Computed values

Within MACE-MPA-0 (machine-learned potential), rhombohedral Al<sub>2</sub>GaIn<sub>2</sub>As<sub>5</sub> (space group R3m) is found to have a shear modulus (Hill average) of 25.82 GPa, a Young's modulus (Hill average) of 68.03 GPa, an elastic constant C11 of 104.6 GPa, an elastic constant C12 of 43.65 GPa, an elastic constant C13 of 35.78 GPa and an elastic constant C33 of 118.5 GPa.